Calculations on germanium at the aluminum position (Ge_Al) in AlAsInP [R3m] (1/7 substitution) with mBJ yield a calculated largest spacing between adjacent energy levels near the Fermi level of 1.510 eV and a calculated HOMO-LUMO energy gap ΔEHL of 0.000 eV. Calculations on CuInO2(11-20) [R3m] (film 5.2 angstroms in thickness) with vdW-DF-cx yield a γ_surf of 1.04 J/m^2. Calculations on ε-Au3In with PBEsol yield a N(E) within ~0.2 eV of EF of 0.312 states/eV per atom. With PBEsol, we obtain for Ni substituting for Cu in Cu2ZnGeTe4 [I-42m] (1 in 8) a ΔE_sub of 0.19 eV.